{"formula": "monoclinic strontium lead niobium oxide (Sr5PbNb36O96)", "sg": "Pm", "xc": "r²SCAN", "density ρ [g cm⁻³]": 5.09, "decomposition energy ΔEd (compound minus competing phases) [meV atom⁻¹]": 10, "cohesive energy Ec [eV per atom]": 6.68}
{"formula": "monoclinic AuSbTe", "sg": "C2/c", "xc": "r2SCAN+rVV10", "density ρ [g cm⁻³]": 9.09, "decomposition energy ΔEd (compound minus competing phases) [meV atom⁻¹]": -37, "cohesive energy Ec [eV per atom]": 3.16}
{"formula": "cubic titanium zinc nitride (Ti3Zn3N)", "sg": "Fd-3m", "xc": "r2SCAN+rVV10", "density ρ [g cm⁻³]": 6.40, "decomposition energy ΔEd (compound minus competing phases) [meV atom⁻¹]": -13, "cohesive energy Ec [eV per atom]": 4.35, "Fermi-level density of states [per eV per atom]": 0.60}
{"formula": "CsPbIBr2", "sg": "Pnma", "xc": "r2SCAN+rVV10", "density ρ [g cm⁻³]": 5.27, "decomposition energy ΔEd (compound minus competing phases) [meV atom⁻¹]": 14, "cohesive energy Ec [eV per atom]": 3.04}
{"formula": "cubic intermetallic MgIn3", "sg": "Pm-3m", "xc": "r²SCAN", "density ρ [g cm⁻³]": 6.31, "decomposition energy ΔEd (compound minus competing phases) [meV atom⁻¹]": 16, "cohesive energy Ec [eV per atom]": 2.30, "Fermi-level density of states [per eV per atom]": 0.32}
{"formula": "monoclinic Ge2SiAs3", "sg": "C2/m", "xc": "r²SCAN", "density ρ [g cm⁻³]": 4.46, "decomposition energy ΔEd (compound minus competing phases) [meV atom⁻¹]": 3, "cohesive energy Ec [eV per atom]": 3.59}
{"formula": "rhombohedral calcium platinum silicide (Ca2Pt3Si)", "sg": "R-3m", "xc": "r2SCANh", "density ρ [g cm⁻³]": 10.76, "decomposition energy ΔEd (compound minus competing phases) [meV atom⁻¹]": 2}
{"formula": "Li3BaAg", "sg": "P63/mmc", "xc": "r2SCAN+rVV10", "density ρ [g cm⁻³]": 3.40, "decomposition energy ΔEd (compound minus competing phases) [meV atom⁻¹]": 36, "cohesive energy Ec [eV per atom]": 2.11, "Fermi-level density of states [per eV per atom]": 0.40}
{"formula": "orthorhombic MgSiAsP", "sg": "I212121", "xc": "r²SCAN", "density ρ [g cm⁻³]": 2.98, "decomposition energy ΔEd (compound minus competing phases) [meV atom⁻¹]": 4, "cohesive energy Ec [eV per atom]": 3.63}
{"formula": "LaCoSi", "sg": "P4/nmm", "xc": "r2SCAN+rVV10", "density ρ [g cm⁻³]": 6.33, "decomposition energy ΔEd (compound minus competing phases) [meV atom⁻¹]": -66, "cohesive energy Ec [eV per atom]": 5.32, "Fermi-level density of states [per eV per atom]": 0.29}
{"formula": "orthorhombic intermetallic ScInSn", "sg": "Cmcm", "xc": "r²SCAN", "density ρ [g cm⁻³]": 6.65, "decomposition energy ΔEd (compound minus competing phases) [meV atom⁻¹]": 11, "cohesive energy Ec [eV per atom]": 3.71, "Fermi-level density of states [per eV per atom]": 0.52}
{"formula": "Zr2Mo3Co", "sg": "P63/mmc", "xc": "r²SCAN", "density ρ [g cm⁻³]": 8.51, "decomposition energy ΔEd (compound minus competing phases) [meV atom⁻¹]": 78, "cohesive energy Ec [eV per atom]": 5.58, "Fermi-level density of states [per eV per atom]": 0.81}
{"formula": "hexagonal intermetallic HoCuAl", "sg": "P-62m", "xc": "r²SCAN", "density ρ [g cm⁻³]": 7.59, "decomposition energy ΔEd (compound minus competing phases) [meV atom⁻¹]": -55, "Fermi-level density of states [per eV per atom]": 0.59}
{"formula": "monoclinic BaZn2As2O8", "sg": "P21/c", "xc": "r2SCAN+rVV10", "density ρ [g cm⁻³]": 5.36, "decomposition energy ΔEd (compound minus competing phases) [meV atom⁻¹]": -25, "cohesive energy Ec [eV per atom]": 4.59}
{"formula": "trigonal yttrium bismuth telluride (YBi4Te7)", "sg": "P-3m1", "xc": "r2SCAN+rVV10", "density ρ [g cm⁻³]": 7.22, "decomposition energy ΔEd (compound minus competing phases) [meV atom⁻¹]": 75, "cohesive energy Ec [eV per atom]": 3.13, "Fermi-level density of states [per eV per atom]": 0.39}
{"formula": "tetragonal copper zinc indium selenide (CuZn2InSe4)", "sg": "I-42m", "xc": "r²SCAN", "density ρ [g cm⁻³]": 5.49, "decomposition energy ΔEd (compound minus competing phases) [meV atom⁻¹]": 5, "cohesive energy Ec [eV per atom]": 3.12}
{"formula": "Ta7Nb8TlC16", "sg": "P-1", "xc": "r²SCAN", "density ρ [g cm⁻³]": 10.94, "decomposition energy ΔEd (compound minus competing phases) [meV atom⁻¹]": 218, "cohesive energy Ec [eV per atom]": 7.64, "Fermi-level density of states [per eV per atom]": 0.30}
{"formula": "rhombohedral intermetallic Np3Ni8Zn", "sg": "R3m", "xc": "r²SCAN", "density ρ [g cm⁻³]": 12.11, "decomposition energy ΔEd (compound minus competing phases) [meV atom⁻¹]": 3, "cohesive energy Ec [eV per atom]": 4.60, "Fermi-level density of states [per eV per atom]": 0.85}
{"formula": "Na2ReO3", "sg": "P21/m", "xc": "r2SCAN+rVV10", "density ρ [g cm⁻³]": 7.23, "decomposition energy ΔEd (compound minus competing phases) [meV atom⁻¹]": 101, "cohesive energy Ec [eV per atom]": 4.89}
{"formula": "C54 TiGe2", "sg": "Fddd", "xc": "PBEsol", "density ρ [g cm⁻³]": 6.90, "decomposition energy ΔEd (compound minus competing phases) [meV atom⁻¹]": -60, "Fermi-level density of states [per eV per atom]": 0.36, "observed": "density 6.69 g/cm³ (TiSi2 type, X-ray)"}
{"formula": "rhombohedral rubidium palladium silicide (Rb6PdSi2)", "sg": "R-3m", "xc": "r²SCAN", "density ρ [g cm⁻³]": 3.11, "decomposition energy ΔEd (compound minus competing phases) [meV atom⁻¹]": 252, "cohesive energy Ec [eV per atom]": 1.90, "Fermi-level density of states [per eV per atom]": 0.36}
{"formula": "orthorhombic niobium boride (Nb5B6)", "sg": "Cmmm", "xc": "r²SCAN", "density ρ [g cm⁻³]": 7.40, "cohesive energy Ec [eV per atom]": 7.14, "Fermi-level density of states [per eV per atom]": 0.266}
{"formula": "orthorhombic molybdenum ruthenium phosphide (MoRuP)", "sg": "Pnma", "xc": "r²SCAN", "density ρ [g cm⁻³]": 9.36, "decomposition energy ΔEd (compound minus competing phases) [meV atom⁻¹]": -41, "cohesive energy Ec [eV per atom]": 5.66, "Fermi-level density of states [per eV per atom]": 0.41}
{"formula": "hexagonal titanium vanadium silicide (Ti3V2Si3)", "sg": "P63/mcm", "xc": "r²SCAN", "density ρ [g cm⁻³]": 4.79, "decomposition energy ΔEd (compound minus competing phases) [meV atom⁻¹]": -33, "Fermi-level density of states [per eV per atom]": 0.44}
{"formula": "La2Ni2Te", "sg": "P63/mmc", "xc": "r2SCAN+rVV10", "density ρ [g cm⁻³]": 7.03, "decomposition energy ΔEd (compound minus competing phases) [meV atom⁻¹]": 35, "cohesive energy Ec [eV per atom]": 5.02, "Fermi-level density of states [per eV per atom]": 0.81}
{"formula": "Sr2TeS", "sg": "R-3m", "xc": "r2SCAN+rVV10", "density ρ [g cm⁻³]": 4.37, "decomposition energy ΔEd (compound minus competing phases) [meV atom⁻¹]": 42, "cohesive energy Ec [eV per atom]": 4.59}
{"formula": "orthorhombic intermetallic TiW15Ru48", "sg": "Fmm2", "xc": "r²SCAN", "density ρ [g cm⁻³]": 14.14, "decomposition energy ΔEd (compound minus competing phases) [meV atom⁻¹]": 18, "cohesive energy Ec [eV per atom]": 6.72, "Fermi-level density of states [per eV per atom]": 1.10}
{"formula": "monazite PrPO4", "xc": "r2SCAN+rVV10", "density ρ [g cm⁻³]": 5.27, "decomposition energy ΔEd (compound minus competing phases) [meV atom⁻¹]": -255}
{"formula": "orthorhombic yttrium silver sulfide (Y3AgS)", "sg": "Pnma", "xc": "r²SCAN", "density ρ [g cm⁻³]": 5.24, "decomposition energy ΔEd (compound minus competing phases) [meV atom⁻¹]": 20, "cohesive energy Ec [eV per atom]": 4.67, "Fermi-level density of states [per eV per atom]": 0.50}
{"formula": "rhombohedral intermetallic Ta2Be17", "sg": "R-3m", "xc": "r²SCAN", "density ρ [g cm⁻³]": 5.14, "decomposition energy ΔEd (compound minus competing phases) [meV atom⁻¹]": -26, "cohesive energy Ec [eV per atom]": 4.43, "Fermi-level density of states [per eV per atom]": 0.19, "observed": "density 5.05 g/cm³ (X-ray density)"}
{"formula": "orthorhombic lithium calcium nitride (LiCaN)", "sg": "Pnma", "xc": "r²SCAN", "density ρ [g cm⁻³]": 2.39, "decomposition energy ΔEd (compound minus competing phases) [meV atom⁻¹]": -37, "cohesive energy Ec [eV per atom]": 3.59}
{"formula": "MgAu2", "sg": "I4/mmm", "xc": "r²SCAN", "density ρ [g cm⁻³]": 13.21, "decomposition energy ΔEd (compound minus competing phases) [meV atom⁻¹]": 6, "cohesive energy Ec [eV per atom]": 3.31, "Fermi-level density of states [per eV per atom]": 0.29}